DFT results

Within DFT (r2SCAN), W (space group Fm-3m) (remark: doubtful: the cell is unstable against strain in DFT) is found to have a single-crystal elastic constant C11 of 4.75 GPa, a single-crystal elastic constant C12 of 450.5 GPa and a single-crystal elastic constant C44 of -222.6 GPa.